{"compound": "Al₃Ni", "space_group": "Pnma", "system": "300 K", "method": "DFT (r2SCAN)", "remark": "metallic, and in good metals electrons carry most of the heat; the lattice part leaves out scattering by electrons, so may be too high", "electronic thermal conductivity by Wiedemann Franz at 300 K [W/(m K)]": 53, "lattice thermal conductivity [W/(m K)]": 5.8, "isotopically pure lattice thermal conductivity [W/(m K)]": 5.8, "lattice thermal conductivity in 100 nm grains [W/(m K)]": 4.1, "lattice thermal diffusivity [mm²/s]": 2.3, "isochoric heat capacity [MJ/(m³ K)]": 2.55, "heat capacity weighted anharmonic linewidth percent of frequency": 1.5}
{"compound": "Heusler Co₂FeGa", "system": "300 K", "method": "DFT (r2SCAN)", "remark": "metallic, and in good metals electrons carry most of the heat; the lattice part leaves out scattering by electrons, so may be too high", "electronic thermal conductivity by Wiedemann Franz at 300 K (PBEsol) [W/(m K)]": 120, "lattice thermal conductivity [W/(m K)]": 33, "isotopically pure lattice thermal conductivity [W/(m K)]": 33, "lattice thermal conductivity in 100 nm grains [W/(m K)]": 23, "lattice thermal diffusivity [mm²/s]": 9.8, "isochoric heat capacity [MJ/(m³ K)]": 3.31, "heat capacity weighted anharmonic linewidth percent of frequency": 0.41}
{"compound": "HfTi3N4", "space_group": "Pm-3m", "system": "at 300 K", "method": "DFT (r2SCAN)", "remark": "metallic, and in good metals electrons carry most of the heat; the lattice part leaves out scattering by electrons, so may be too high", "electronic thermal conductivity by Wiedemann Franz at 300 K [W/(m K)]": 34, "lattice thermal conductivity [W/(m K)]": 24, "isotopically pure lattice thermal conductivity [W/(m K)]": 26, "lattice thermal conductivity in 100 nm grains [W/(m K)]": 12, "lattice thermal diffusivity [mm²/s]": 7.7, "isochoric heat capacity [MJ/(m³ K)]": 3.12, "heat capacity weighted anharmonic linewidth percent of frequency": 1.6}
{"compound": "D022 NbPd3", "space_group": "I4/mmm", "system": "at 300 K", "method": "DFT (r2SCAN)", "remark": "metallic, and in good metals electrons carry most of the heat; the lattice part leaves out scattering by electrons, so may be too high", "electronic thermal conductivity by Wiedemann Franz at 300 K [W/(m K)]": 56, "lattice thermal conductivity (a) [W/(m K)]": 11, "lattice thermal conductivity (b) [W/(m K)]": 11, "lattice thermal conductivity (c) [W/(m K)]": 8.9}
{"compound": "B₃Ru₂", "space_group": "P6₃/mmc", "system": "300 K", "method": "DFT (r2SCAN)", "remark": "metallic, and in good metals electrons carry most of the heat; the lattice part leaves out scattering by electrons, so may be too high", "electronic thermal conductivity by Wiedemann Franz at 300 K [W/(m K)]": 140, "lattice thermal conductivity (a) [W/(m K)]": 85, "lattice thermal conductivity (b) [W/(m K)]": 85, "lattice thermal conductivity (c) [W/(m K)]": 86}
{"compound": "ε-Fe₃Ge", "system": "300 K", "method": "DFT (r2SCAN)", "remark": "metallic, and in good metals electrons carry most of the heat; the lattice part leaves out scattering by electrons, so may be too high", "electronic thermal conductivity by Wiedemann Franz at 300 K (PBEsol) [W/(m K)]": 39, "lattice thermal conductivity [W/(m K)]": 4.6, "isotopically pure lattice thermal conductivity [W/(m K)]": 4.6, "lattice thermal conductivity in 100 nm grains [W/(m K)]": 4.0, "lattice thermal diffusivity [mm²/s]": 1.4, "isochoric heat capacity [MJ/(m³ K)]": 3.15, "heat capacity weighted anharmonic linewidth percent of frequency": 1.9}
{"compound": "CoRu₃", "space_group": "P6̄m2", "system": "300 K", "method": "DFT (r2SCAN)", "remark": "metallic, and in good metals electrons carry most of the heat; the lattice part leaves out scattering by electrons, so may be too high", "electronic thermal conductivity by Wiedemann Franz at 300 K (PBEsol) [W/(m K)]": 75, "lattice thermal conductivity (a) [W/(m K)]": 17, "lattice thermal conductivity (b) [W/(m K)]": 17, "lattice thermal conductivity (c) [W/(m K)]": 15}
{"compound": "hP12-WB2", "space_group": "P63/mmc", "system": "at 300 K", "method": "DFT (r2SCAN)", "remark": "metallic, and in good metals electrons carry most of the heat; the lattice part leaves out scattering by electrons, so may be too high", "electronic thermal conductivity by Wiedemann Franz at 300 K [W/(m K)]": 64, "lattice thermal conductivity [W/(m K)]": 71, "isotopically pure lattice thermal conductivity [W/(m K)]": 84, "lattice thermal conductivity in 100 nm grains [W/(m K)]": 24, "lattice thermal diffusivity [mm²/s]": 24, "isochoric heat capacity [MJ/(m³ K)]": 2.92, "heat capacity weighted anharmonic linewidth percent of frequency": 0.28}